[r2SCAN+rVV10] In3S4 in Fd-3m, cubic: G-modulus = 11 GPa, elastic modulus (E) = 30 GPa
[r2SCAN+U] NiSiO4 in P-3m1, trigonal: G-modulus = 34 GPa, elastic modulus (E) = 86 GPa